{"compound": "Fe3Co2Pt4Ni (1 1 0) surface", "space_group": "Pmm2", "system": "8.6 Å film", "method": "DFT-PBEsol", "work function [eV]": 5.22}
{"compound": "HfTa2WC4", "space_group": "P2/m", "method": "DFT (r2SCAN)", "calculated band gap [eV]": 0.00}
{"compound": "Y2SnC (10-10) surface", "space_group": "P6_3/mmc", "system": "15.5 Å film", "method": "hybrid DFT (HSE06)", "calculated band gap [eV]": 0.00}
{"compound": "V2O5", "space_group": "P-1", "system": "Re substituting for V (5-fold site), 1 in 8", "method": "GAM", "remark": "doubtful: it includes the strain energy of another functional's geometry", "substitution energy [eV]": 2.73}
{"compound": "ScAgTl2F6", "space_group": "I4/m", "system": "Hg(Tl), 1 in 6", "method": "hybrid DFT (HSE06)", "lattice constant a [Å]": 6.237, "lattice constant c [Å]": 8.984, "mean distance from the doped site to its 8 nearest neighbours [Å]": 2.931, "change in volume per atom [%]": -0.870}
{"compound": "FrSbO3", "space_group": "R-3", "method": "DFT-PBEsol", "calculated widest gap near the Fermi level [eV]": 2.555, "calculated gap between filled and empty levels [eV]": 2.555}
{"compound": "Mn2Fe4Ni", "space_group": "R-3m", "method": "MACE-MPA-0 (machine-learned potential)", "elastic constant C44 [GPa]": 65.22, "Poisson's ratio (Hill average)": 0.211, "longitudinal speed of sound in a polycrystal [km/s]": 4.878, "transverse speed of sound in a polycrystal [km/s]": 2.951, "elastic Debye temperature [K]": 439.0}
{"compound": "BaAlBO3F2", "space_group": "P-62c", "system": "As(O), 1 in 18", "method": "RS-DDH", "calculated gap between filled and empty levels [eV]": 4.022, "net spin moment of the cell [μB]": 1, "largest spin moment on one atom [μB]": 0.260}
{"compound": "BaMgAsF (1 0 0) surface", "space_group": "P4/nmm", "system": "13.1 Å film", "method": "hybrid DFT (HSE06)", "ionization energy [eV]": 4.10}
{"compound": "Y4Au3Zn (1 1 0) surface", "space_group": "P4/mmm", "system": "10.1 Å film", "method": "HSE12s", "work function [eV]": 3.43}
{"compound": "Ru2Pt2NiAl5", "space_group": "P4/mmm", "method": "optPBE-vdW", "remark": "doubtful: it includes the strain energy of another functional's geometry", "formation energy [eV per atom]": -0.80}
{"compound": "Mg3ZnO4", "space_group": "P-43m", "system": "neutral Zn-on-Mg antisite, 32-atom cell, from the pure elements", "method": "DFT-PBEsol", "formation energy [eV]": 2.35}
{"compound": "Ba2AgO3", "space_group": "Immm", "method": "DFT-PBEsol", "bulk modulus [GPa]": 88}
{"compound": "La5Ir2O12", "space_group": "C2/m", "system": "neutral V(O) (site 1 of 4), 38-atom cell", "method": "BLYP", "remark": "doubtful: the average over energy may be far from the value at the Fermi level itself, and can even change the other way", "density of states within about 0.4 eV of the Fermi level [states/eV per atom]": 0.420}
{"compound": "Hf2ZrS4Te2", "space_group": "P-3m1", "system": "neutral V(Te), 36-atom cell", "method": "vdW-DF", "density of states within about 0.4 eV of the Fermi level [states/eV per atom]": 0.312}
{"compound": "WCoPt2 (1 0 0) surface", "space_group": "I4/mmm", "system": "7.5 Å film", "method": "HSE03", "work function [eV]": 5.14}